Simulation summary

Q: What does r2SCAN meta-GGA give for the (010) surface of ordered Zr₀.₇₅Ti₀.₂₅GeO₃ (space group Pm, No. 6)?
A: The γ_surf is 0.66 J/m^2.